Computed values

DD-RSH-CAM gives Ge on C's site in 4H-SiC (space group P63mc) (on the 2b site with 4 Si neighbours at a mean 1.88 Å) a r_min(Ge–Si), charge state q = +2 of 2.20 Å, a Ge displacement from the ideal lattice site, charge state +2 of 0.06 Å, a r_min(Ge–Si), charge state q = +1 of 2.18 Å, a Ge displacement from the ideal lattice site, charge state +1 of 0.04 Å, a r_min(Ge–Si), charge state q = 0 of 2.17 Å and a Ge displacement from the ideal lattice site, charge state 0 of 0.00 Å.